Computed values

monoclinic SrSn₆Bi₂ [C2/m] / r²SCAN+rVV10 / resistivity times mean free path along worst axis 62.2 ×10⁻¹⁶ Ω m²
tetragonal TbCuAs₂ [P4/nmm] / r²SCAN / resistivity times mean free path along worst axis 294 ×10⁻¹⁶ Ω m²
tetragonal Sr₂CuAu₃As₄ [P-4m2] / r²SCAN / resistivity times mean free path along worst axis 44.3 ×10⁻¹⁶ Ω m²
monoclinic SrPd₃Sb₂ [C2/m] / r²SCAN / resistivity times mean free path along worst axis 31.5 ×10⁻¹⁶ Ω m²
monoclinic Sc₈Cu₂Ga [C2/m] / r²SCAN / resistivity times mean free path along worst axis 57.2 ×10⁻¹⁶ Ω m²
orthorhombic V₃Ru₄Ga [Pmmm] / r²SCAN / resistivity times mean free path along worst axis 28.9 ×10⁻¹⁶ Ω m² / spin polarisation of current 35 %
hexagonal ScIrZn [P-62m] / r²SCAN / resistivity times mean free path along worst axis 19.7 ×10⁻¹⁶ Ω m²
orthorhombic LaFe₂Co₂B [Cmm2] / r²SCAN / resistivity times mean free path along worst axis 77.7 ×10⁻¹⁶ Ω m²